Simulation summary

compound	case	functional	remark	core-electron binding energy shift ΔCEBE of Ga 2p from the Ga mean in the defect-free film [eV]
Ga-Zn-O in the amorphous phase (Ga:Zn at. ratio 2:1)	Ga atom (neighbours O at 1.86, 1.88, 1.92, 2.01, 2.12 and 2.17 Å; nearest metal Ga at 2.93 Å; 3.55 Å from the defect) at interstitial H (charge +1; as a hydroxyl; nearest metals Ga at 2.4 Å, Ga at 2.5 Å, Zn at 2.5 Å, Ga at 2.6 Å and Ga at 3.4 Å)	LAK ΔSCF on r²SCAN geometries	not checked against measurements; a learned potential made the glass; includes a lasting rearrangement of the glass; without the cell's charged background, about 0.2 eV higher per unit of positive charge	-0.47
In-Ga-O in the amorphous phase (In:Ga at. ratio 1:2)	Ga atom (neighbours O at 1.79, 1.83, 1.84 and 1.89 Å; nearest metal Ga at 2.96 Å), defect-free, quenched sample 7	HSE06 ΔSCF on r²SCAN geometries	not checked against measurements; a learned potential made the glass	-0.38